## C5H4P2O3Se2 in P-1, #2, P = 2 GPa
HSE06+D3 results
calculated band gap: 2.28 eV

## Sr2CuP2O8 in C2/m, #12
DFT (PBEsol) results
remark: doubtful: two programs disagree under PBEsol
calculated band gap: 0.38 eV

## Ga2AlB2P5 in R3m, #160
hybrid DFT (HSE06) results
calculated band gap: 1.39 eV

## ordered Zn0.5Cd0.5GePAs in C2, #5, sheared by +1.5% between the [010] and [100] axes
hybrid DFT (HSE06) results
calculated band gap: 1.28 eV